First-principles data

Ir (Fm-3m), free-standing 1.23 nm diameter [100] nanowire, 32 atoms per repeat
functional: RPBE on rescaled r²SCAN geometries
remark: not checked against measurements
excess energy over the bulk crystal (0 K): 0.842 eV/atom
excess energy per nominal surface area (0 K): 2.85 J/m²

elemental tantalum (No. 229), freestanding 0.47 nm thick membrane with (110) surface orientation, made, 2-atomic-layer-thick film
functional: RPBE on rescaled r²SCAN geometries
remark: not checked against measurements
excess energy over the bulk crystal (0 K): 1.105 eV/atom
excess energy per nominal surface area (0 K): 2.25 J/m²

cobalt monoaluminide (No. 221), freestanding 1.27 nm thick membrane with (100) surface orientation, made, 9 atomic layers, symmetric Al termination
functional: PBEsol
remark: not checked against measurements
excess energy over the bulk crystal (0 K, surplus atoms referred to Al metal): 0.167 eV/atom
excess energy per nominal surface area (0 K, surplus atoms referred to Al metal): 1.51 J/m²

elemental ruthenium (No. 194), freestanding 2.35 nm thick membrane with (0001) surface orientation, made, 11-atomic-layer-thick film
functional: RPBE on rescaled r²SCAN geometries
remark: not checked against measurements
excess energy over the bulk crystal (0 K): 0.177 eV/atom
excess energy per nominal surface area (0 K): 2.40 J/m²